orthorhombic CaBa2O3 (Immm) by mBEEF → V/N 19.0 Å3/atom
MnCo3 (R-3m) by SevenNet-l3i5 (machine-learned potential) → formation energy per atom 0.10 eV atom⁻¹
tetragonal Ga2ZnMgSr (I-4m2), +0.75% biaxial strain in the (110) plane by HSE06 → lowest zone-centre optic mode frequency (negative when imaginary) 91.40 cm^-1
cubic InCdBa2 (Fm-3m) by HSE06 → formation energy per atom -0.39 eV atom⁻¹
tetragonal ordered Si2.5Ge0.5C2 (I-4m2) by r2SCAN+rVV10 → mean density of states in a window of roughly ±0.2 eV centred on E_F 0.139 states/eV per atom
orthorhombic SnNi5 (Cmmm) by HSE06 (remark: doubtful) → V/N 12.5 Å3/atom
tetragonal NiCaAsN (P4/nmm) by HSE03 → mean density of states in a window of roughly ±0.2 eV centred on E_F 0.347 states/eV per atom
IrPt2Al2 (P-3m1), at 20 GPa by HSE06 → computed E_gap 0.00 eV
Zr2PdAl3 (R-3m) by HISS (remark: without LO-TO splitting) → ω_max(Γ) 457 cm^-1
hexagonal Zn4YAg (P6/mmm) by HSE06 → mean density of states in a window of roughly ±0.2 eV centred on E_F 0.316 states/eV per atom
CaPbSeO6 (P312) by r2SCAN+rVV10 → formation energy per atom -1.42 eV atom⁻¹
monoclinic TaLaSr2O6 (C2/m) by r²SCAN → computed E_gap 4.15 eV